Computed values

## ZrO2 (space group P42/nmc), S on O's site, in the growth that favours it most, with chemical potentials relative to the elements of -1.92 eV for S and -4.68 eV for O
r2SCAN with HSE06 band edges results
remark: not checked against measurements
formation energy E_f of the defect with charge +4 for a Fermi level at the top of the valence band: -6.69 eV
formation energy E_f of the defect with charge +2 for a Fermi level at the top of the valence band: -2.32 eV
formation energy E_f of the defect with charge +1 for a Fermi level at the top of the valence band: 1.19 eV
formation energy E_f of the defect with charge 0 for a Fermi level at the top of the valence band: 2.77 eV
formation energy for E_F in the middle of the band gap: 2.77 eV

## amorphous InGaZnO4 of low density (5.53 g/cm³), H that isn't a hydroxyl's at an O vacancy holding one H (charge 0; with one electron trapped on metals)
DFT-r2SCAN results
remark: not checked against measurements; a learned potential made the glass; such forms are almost never the stable ones; some sites may ionize in a larger cell
average isotropic ¹H hyperfine coupling constant over 16 sites: 54 MHz
minimum isotropic ¹H hyperfine coupling constant over 16 sites: 5 MHz
maximum isotropic ¹H hyperfine coupling constant over 16 sites: 205 MHz
variability (1 SD) of the Fermi contact term of the ¹H hyperfine interaction across 16 sites: 50 MHz
isotropic ¹H hyperfine coupling (mean over the 3 sites where it's bonded to 1 Ga): 17 MHz
isotropic ¹H hyperfine coupling (mean over the 5 sites where it's bonded to 1 In and 1 Ga): 36 MHz

## a-Si3N4 with 4.3 NH2/nm² and 4.3 NH/nm², reaction N-H* + Mo(NtBu)2(NMe2)2 → N-Mo(NtBu)(NHtBu)(NMe2)2* (Mo(NtBu)2(NMe2)2 = bis(tert-butylimido)bis(dimethylamido)molybdenum), supercell area 2.33 nm², p_gas = 10 Pa
transition-state theory on ωB97M-V//r2SCAN+rVV10 results
remark: r2SCAN+rVV10 missed its lab check on sticking probabilities; a lower path may exist; its edge-sharing tetrahedra may be unusually reactive; one patch of a glass that a learned potential made; the product can fall back, so it assumes a further step that takes 1 s; the slab has a lower form; with estimated vibrations
log10 of the net rate per site in s⁻¹ at 150 °C, ignoring competing reactions: -11.2
log10 of the net rate per site in s⁻¹ at 250 °C, ignoring competing reactions: -11.7
log10 of the net rate per site in s⁻¹ at 350 °C, ignoring competing reactions: -12.7
log10 of the net rate per site in s⁻¹ at 450 °C, ignoring competing reactions: -13.5

## the gas-phase dissociative electron attachment e⁻ + GaMe(NH2) → GaMe + NH2⁻
PBE0-D3(BJ)//ωB97X-D3(BJ) results
remark: not checked against measurements
0 K thermochemical threshold energy: 1.58 eV

## a-InGaZnO (In:Ga:Zn = 2:1:1), O atom (neighbours Ga at 1.92 Å (which has 5 O), In at 2.05 Å (5 O), In at 2.16 Å (6 O); 2.69 Å from the defect) at interstitial H (charge -1; as H on metal; nearest metals Zn at 1.5 Å, Ga at 2.1 Å, In at 2.6 Å, In at 3.2 Å and Ga at 3.5 Å)
LAK ΔSCF on r2SCAN geometries results
remark: not checked against measurements; a learned potential made the glass; usually not the lowest form at this charge; without the cell's charged background, about 0.2 eV higher per unit of positive charge
XPS chemical shift ΔE_b of the O 1s level relative to its mean in the defect-free film: -0.37 eV

## diamond (carbon), interstitial Cr (Cr_i) diffusion, path: the lowest for long-range travel, charge 0
DFT-PBEsol results
remark: a rival form or path lies close; the same calculation in r2SCAN missed its lab check
activation volume for migration (positive when the barrier increases with pressure): 0.5 Å³
strain derivative of the migration barrier for biaxial strain in the (001) plane (tensile positive), minimum over orientations: -98 meV/%
strain derivative of the migration barrier for biaxial strain in the (001) plane (tensile positive), maximum over orientations: 78 meV/%
lowest (signed) strain coefficient of the migration energy among orientations, under uniaxial tension along [110]: -140 meV/%
maximum strain derivative of the migration barrier over orientations, uniaxial stress along [110] (tensile strain positive): 137 meV/%

## amorphous HfO2 on amorphous InGaZnO4, O vacancy with added 2 F (charge 0; 0.8 Å into the amorphous HfO2 from the interface; nearest its centre are O at 0.8 Å, Hf at 1.8 Å and F at 1.8 Å) in a stack
PBEsol on HSE06 geometries results
remark: atoms' shifts narrowly missed their lab check; one small model of the interface; includes a wider rearrangement of the stack; atoms move off their sites
change in initial-state O 1s binding energy caused by the defect at one atom 3.0 Å from its centre: 0.02 eV
change in initial-state Hf 4f binding energy caused by the defect at one atom 3.1 Å from its centre: 0.27 eV
change in initial-state O 1s binding energy caused by the defect at one atom 3.5 Å from its centre: -0.17 eV
change in initial-state O 1s binding energy caused by the defect at one atom 3.7 Å from its centre: 0.00 eV
defect-induced initial-state O 1s binding-energy shift for one atom 3.9 Å from the defect center (lower-valued of 2 site types at that distance): 0.00 eV
initial-state ΔBE(O 1s) due to the defect (single atom, higher ΔBE of 2 site types 3.9 Å from defect center): 0.25 eV

## the gas-phase dissociative ionization e⁻ + GaMe(NMe2)2 → GaMe(NMe2)⁺ + NMe2 + 2 e⁻
ωB97M-V//ωB97X-D3(BJ) results
remark: not checked against measurements
0 K thermochemical threshold energy: 9.27 eV